Computed values

Task: estimate the HSE06 result for C16H11BrN2O3 (P-1).
Answer: computed band gap 2.85 eV

Task: estimate the HSE06 result for Li5Co2MnO8 (P1).
Answer: computed band gap 2.77 eV

Q: What does HSE06 give for Ho3YN4 (Pm-3m) (remark: 4f levels left out)?
A: The computed band gap is 0.95 eV.

Task: estimate the r²SCAN result for rhombohedral Na3NiCr3S8 (R-3m, #166).
Answer: computed band gap 0.41 eV

Task: estimate the r²SCAN result for tetragonal Y2Pd4SnGe3 (P-4m2, #115).
Answer: computed band gap 0.00 eV

Task: estimate the HSE06 result for tetragonal SrBeAsF (P4/nmm, #129).
Answer: computed band gap 1.80 eV

Task: estimate the HSE06 result for monoclinic Rb3LaF6 (C2/m, #12).
Answer: computed band gap 7.80 eV

Q: What does r²SCAN give for Ta4Nb3Ru (P4/mmm)?
A: The computed band gap is 0.00 eV.